Computed values

* trigonal intermetallic CoIr2 (0001) surface (P-3m1, #164): r²SCAN work function 5.47 eV